Computed values

compound & space group & system & functional & remark & result \\
\hline
ordered LaGa0.5Al2.5 & Amm2, #38 & (0 1 0) surface, slab thickness = 9.9 Å & DFT (PBEsol) & doubtful & density of states within about 0.2 eV of the Fermi level 0.651 states/eV per atom \\
PdNi2 & P-3m1 & (10-10) surface, 4.5 Å film & DFT (PBEsol) & - & density of states within about 0.2 eV of the Fermi level 1.832 states/eV per atom; spin polarisation near the Fermi level -68.05 %; largest spin moment on one atom 0.828 μB \\
HfTa2MoC3 & R3m, #160 & (11-20) surface, slab thickness = 6.2 Å & r²SCAN+SOC & - & density of states within about 0.2 eV of the Fermi level 0.574 states/eV per atom \\
WVO4 & P-42_1m, #113 & (0 0 1) surface, slab thickness = 11.1 Å & DFT (PBEsol) & doubtful: the cell isn't fully relaxed & density of states within about 0.2 eV of the Fermi level 0.430 states/eV per atom; spin polarisation near the Fermi level 11.87 %; largest spin moment on one atom 1.420 μB \\
NiAgCu2Al6 & P3m1 & (11-20) surface, 4.1 Å film & r²SCAN+rVV10 & - & density of states within about 0.2 eV of the Fermi level 0.325 states/eV per atom \\
HfPdAgIn & F-43m, #216 & (1 1 0) surface, slab thickness = 7.0 Å & HSE06 hybrid DFT & doubtful & density of states within about 0.2 eV of the Fermi level 0.600 states/eV per atom \\
ordered Zr2Ge0.5Si0.5 & P4/mcc, #124 & (1 0 1) surface, slab thickness = 6.2 Å & r2SCAN meta-GGA & - & density of states within about 0.2 eV of the Fermi level 0.876 states/eV per atom \\
Cu3Au-type PuPd3 & - & (1 1 1) surface, slab thickness = 4.7 Å & r2SCAN meta-GGA & - & density of states within about 0.2 eV of the Fermi level 3.628 states/eV per atom \\
HfTa3WC5 & I4mm, #107 & (1 1 0) surface, slab thickness = 8.9 Å & HSE06 hybrid DFT & - & density of states within about 0.2 eV of the Fermi level 0.252 states/eV per atom \\
W2Rh3Zn & P4/mmm & (110) surface, 7.8 Å film & r²SCAN+SOC & - & density of states within about 0.2 eV of the Fermi level 0.790 states/eV per atom \\
CaZnSi & P6_3/mmc, #194 & - & r2SCAN meta-GGA & - & density of states within about 0.2 eV of the Fermi level 0.202 states/eV per atom \\
In2Sn7 & P-31m, #162 & - & BEEF-vdW & - & density of states within about 0.2 eV of the Fermi level 0.459 states/eV per atom \\
VCo8 & I4/mmm, #139 & (1 1 0) surface, slab thickness = 5.2 Å & r2SCAN meta-GGA & doubtful & density of states within about 0.2 eV of the Fermi level 0.707 states/eV per atom; spin polarisation near the Fermi level -46.92 %; largest spin moment on one atom 1.887 μB \\
FePt5 & P4/mmm, #123 & - & DFT-LDA & - & density of states within about 0.2 eV of the Fermi level 1.360 states/eV per atom; spin polarisation near the Fermi level 6.42 %; largest spin moment on one atom 2.826 μB \\
TiNbRu3Al & Amm2, #38 & (0 1 0) surface, slab thickness = 4.3 Å & r2SCAN meta-GGA & - & density of states within about 0.2 eV of the Fermi level 0.627 states/eV per atom \\
Ag2Cu3Al & P2/m & - & DFT-LDA & - & density of states within about 0.2 eV of the Fermi level 0.280 states/eV per atom \\
Au4CuGa & Cmmm, #65 & - & r2SCAN meta-GGA & - & density of states within about 0.2 eV of the Fermi level 0.287 states/eV per atom \\
Ca2Pt2In & C2/c, #15 & (1 0 0) surface, slab thickness = 4.8 Å & optB88-vdW & - & density of states within about 0.2 eV of the Fermi level 0.540 states/eV per atom \\
Ba3Pd2Ge4 & - & thin film exposing the (110) face, ~8 Å thick, indexed on the ordered crystal's axes & BEEF-vdW & - & density of states within about 0.2 eV of the Fermi level 0.684 states/eV per atom \\
BaEu2NiO5 & Immm, #71 & (1 0 0) surface, slab thickness = 5.7 Å & r2SCAN meta-GGA & - & density of states within about 0.2 eV of the Fermi level 0.417 states/eV per atom; spin polarisation near the Fermi level 100 %; largest spin moment on one atom 6.230 μB \\
BaPdZn2 & R3m, #160 & (11-20) surface, slab thickness = 8.8 Å & HSE06 hybrid DFT & - & density of states within about 0.2 eV of the Fermi level 0.501 states/eV per atom \\
MgIrO4 & P21/c & (001) surface, 5.0 Å film & r2SCAN meta-GGA & - & density of states within about 0.2 eV of the Fermi level 0.753 states/eV per atom \\
ZrAu2Al & Fm-3m, #225 & (1 1 0) surface, slab thickness = 7.0 Å & optPBE-vdW & - & density of states within about 0.2 eV of the Fermi level 0.768 states/eV per atom \\
Pt2PdTe6 & P-31m, #162 & - & HSE06 hybrid DFT & - & density of states within about 0.2 eV of the Fermi level 0.275 states/eV per atom \\
YScSn & P4/nmm, #129 & - & BEEF-vdW & - & density of states within about 0.2 eV of the Fermi level 0.975 states/eV per atom \\
NbAu4Ag & P4/mmm, #123 & - & DFT-LDA & - & density of states within about 0.2 eV of the Fermi level 0.500 states/eV per atom \\
CaPtP & P-6m2, #187 & (11-20) surface, slab thickness = 4.0 Å & DFT (PBEsol) & - & density of states within about 0.2 eV of the Fermi level 0.784 states/eV per atom \\
Co2Pt3Ni & P-3m1 & (0001) surface, 12.9 Å film & r2SCAN meta-GGA & - & density of states within about 0.2 eV of the Fermi level 0.889 states/eV per atom; largest spin moment on one atom 2.138 μB \\
Ta3IrRh2 & P4/mmm, #123 & (1 0 1) surface, slab thickness = 8.3 Å & HSE06 hybrid DFT & - & density of states within about 0.2 eV of the Fermi level 0.674 states/eV per atom \\
V5MnRu4 & P4/mmm, #123 & (1 1 0) surface, slab thickness = 8.3 Å & DFT (PBEsol) & - & density of states within about 0.2 eV of the Fermi level 0.939 states/eV per atom \\
Hf4NbC2N3 & I4mm, #107 & (1 1 0) surface, slab thickness = 4.5 Å & HSE06 hybrid DFT & - & density of states within about 0.2 eV of the Fermi level 0.377 states/eV per atom \\
AgCuTl2Cl6 & I4/mmm, #139 & - & DFT (PBEsol) & - & density of states within about 0.2 eV of the Fermi level 0.213 states/eV per atom; shear modulus (Hill average) 10.31 GPa; Young's modulus (Hill average) 27.99 GPa; elastic constant C11 61.40 GPa; elastic constant C12 39.55 GPa; elastic constant C13 18.48 GPa \\